First-principles data

With rev-vdW-DF2, we obtain for the dissociation of adsorbed Al(CH<sub>3</sub>CH(CH<sub>2</sub>)CH<sub>3</sub>)(Me-amd) into Al(CH<sub>3</sub>CH(CH<sub>2</sub>)CH<sub>3</sub>)* and Me-amd* on Al/Ru-terminated RuAl(110) (Me-amd: N,N'-dimethylacetamidinate) an aluminum-nitrogen distance in the activated complex (bond being broken) of 2.56 angstrom, an imaginary frequency of the transition state (magnitude, rigid slab) of 73 1/cm, a q<sub>ads</sub>(TS), net Bader charge of 0.31 e and a zero-point energy correction to the forward activation energy of 0.03 eV.